formula  space group  method  remark  average distance from the Sb site to its first coordination shell [Å]
Sb4AlN3As2  Cm  r2SCAN meta-GGA  -  2.290
C8H4Sb2  P2_1/c  HSE06+D3  -  1.946
In3Al2Sb3As2  Cm  r2SCAN meta-GGA  doubtful: the result may have an error that comes from the set-up or the analysis  2.726
Sb2PTe3  Cm  r2SCAN+D3(BJ)  -  2.968